First-principles data

With r²SCAN+rVV10//rev-vdW-DF2, we obtain for the elementary step CHCHCHCHCCHCH* → CHCHCHCHC* + C<sub>2</sub>H<sub>2</sub>* over Al/Cu-terminated η2-CuAl(001) with lattice axes ordered b < c < a (remark: not checked against measurements) a reaction energy (each species adsorbed separately) of 0.52 eV. With HSE06 ΔSCF on r²SCAN+rVV10 geometries, we obtain for an F atom (bonded to Si of the surface) of reacted XeF2 (split into Xe (with no bond to the surface), F (on Ge and Si) and F (on Si)) on Cl/Si<sub>0.5</sub>Ge<sub>0.5</sub>(100)-(2×1) with two Cl per dimer, one on each atom (surface concentration Γ = 0.82 nm⁻²) (remark: not checked against measurements; one random arrangement of the alloy; other products may be lower) a core-level F 1s binding-energy shift (relative to F bonded to Xe in gaseous XeF2) of -0.56 eV. With r²SCAN+rVV10, we obtain for a free-standing (201) film of 8 cation layers cut from antipolar orthorhombic (Pbca) Hf0.5Zr0.5O2 (indexed on a 10.0 × 5.2 × 5.1 Å cell, Hf and Zr in alternate planes, with 3 H2O taken up on each face per 75 Å² cell) (remark: not checked against measurements; sensitive to the arrangement of H) a spacing between cation layers 7 and 8 (counted from the face with the higher vacuum level) of 1.679 Å. Calculations on the reaction O-ZnMe* + H2O → O-Zn(OH)* + CH4 (co-reactant's ligand exchange; following O-H* + ZnMe2 → O-ZnMe* + CH4; the grafted Zn is bonded to two O of the surface) on OH-terminated amorphous InGaZnO<sub>4</sub> (6.9 OH nm⁻²) (calculated in a cell of 1.16 square nanometers) with transition-state theory on rev-vdW-DF2//r²SCAN+rVV10 (remark: r2SCAN+rVV10 missed its lab check on barriers; a lower path may exist; one patch of a glass that a learned potential made; the barrier may be largely the molecule's release from another site) yield a log10 of the rate of crossing the barrier in s⁻¹ (from the gas at 1 Torr, per free site, 100 °C) of -5.9, a log10 of the rate of crossing the barrier in s⁻¹ (from the gas at 1 Torr, per free site, 200 °C) of -4.5, a log10 of the rate of crossing the barrier in s⁻¹ (from the gas at 1 Torr, per free site, 300 °C) of -3.5, a log10 of the rate of crossing the barrier in s⁻¹ (from the gas at 1 Torr, per free site, 400 °C) of -2.8, a log10 of the rate constant of crossing the barrier in s⁻¹ (from the adsorbed state, 100 °C) of -5.5 and a log10 of the rate constant of crossing the barrier in s⁻¹ (from the adsorbed state, 200 °C) of -1.8. Calculations on beryllium substituting for hafnium in 1T-hafnium disulphide (P-3m1) with HSE06 yield a transition level above valence band (0/-2) of 0.85 eV and a transition level below conduction band (0/-2) of 1.01 eV. Calculations on an O atom (bonded to 2 In and 2 Zn; 3.98 Å from the defect) at interstitial H (charge -1; as a hydroxyl; nearest metals Zn at 2.6 Å, Zn at 2.6 Å, In at 2.6 Å, In at 2.6 Å and Ga at 2.7 Å) in amorphous In-Ga-Zn oxide (In:Ga:Zn = 5:1:3) with r²SCAN (remark: such values missed their lab check; a learned potential made the glass; metals trap two of the electrons, and in HSE06 such forms are almost never as stable as charge +1; includes a lasting rearrangement of the glass) yield a quadrupole coupling C_Q of ¹⁷O of 2.91 MHz and a field-gradient asymmetry η of 0.39. With ωB97M-V/SMD//B3LYP-D4, we obtain for the first intermediate in the aqueous cleavage of the Ge-Si bond of Ge(SiH<sub>3</sub>)(OH)F-SiH<sub>3</sub> (a cluster model of SiGe) by water (3 further explicit waters, in pure water, associative path; at this point: adduct) a Ge-Si Wiberg bond order (bond to the leaving group) of 0.94, an intrinsic atomic orbital charge on the central Ge of 0.89 e and an intrinsic atomic orbital charge on the leaving Si of 0.42 e. With transition-state theory on HSE06-D3(BJ)//r²SCAN+rVV10 with a ωB97M-V cluster correction, we obtain for the etch step (*Ge)2(*GeH)Ge(OH) + H2O(g) + H2O(g) → (*Ge)2Ge(OH)2 + *GeH2 + H2O(g) (H2O breaking the Ge-Ge dimer bond, with a second H2O as the proton's relay) on H/Ge(100)-(2×1) with H-Ge-Ge-H dimers (computational cell spanning 1.28 nm² in the surface plane) (remark: r2SCAN+rVV10 missed its lab check on barriers) a log10 of the rate constant of crossing the barrier in s⁻¹ (from the adsorbed state, 25 °C) of -8.1, a log10 of the rate constant of crossing the barrier in s⁻¹ (from the adsorbed state, 250 °C) of 0.3 and a log10 of the rate constant of crossing the barrier in s⁻¹ (from the adsorbed state, 600 °C) of 4.7. With optB86b-vdW on r²SCAN geometries, we obtain for tantalum substituting for platinum in PtAl<sub>2</sub> (platinum dialuminide) (Fm-3m) (chemical-potential range limited by precipitation of the pure elements or by vacancies forming spontaneously, without other compounds as competing phases) (remark: not checked against measurements) a solution energy (Pt-rich, Ta from bulk Ta) of 4.93 eV and a solution energy (Al-rich, Ta from bulk Ta) of 2.28 eV. Calculations on the O atom (of those within 4 Å) whose 1s level changes most at an O vacancy holding one H (charge -1; with two electrons trapped on metals) in a-Ga-Zn-O (cation ratio Ga:Zn = 1:2) with HSE06 on r²SCAN geometries (remark: such values missed their lab check; a learned potential made the glass; some sites may ionize in a larger cell; some sites include a lasting rearrangement of the glass; most sites are probably less stable than at charge +1) yield a size of the quadrupole coupling C_Q of ¹⁷O (mean over the 6 sites where it's bonded to 4 Zn) of 1.94 MHz. Calculations on TiN(100) with H in place of one Ti atom 4.2 Å below the surface (vacancy formation included, H at the side of the vacancy) with r²SCAN+rVV10 on rescaled rev-vdW-DF2 geometries (remark: the same calculation in rev-vdW-DF2 missed its lab check on pure metals; run without spin, though it may be magnetic) yield a substitution energy (H taken from gaseous ½ H2, Ti returned to solid Ti) of 3.79 eV. With rev-vdW-DF2, we obtain for a parallel MoS<sub>2</sub> bilayer whose stacking order changes from AbA BcB to AbA CaC as one layer slides over the other (-4% in-plane biaxial strain, sites labeled bottom to top, uppercase for anions and lowercase for cations) (remark: not checked against measurements) a peak interlayer shear stress of 488 MPa.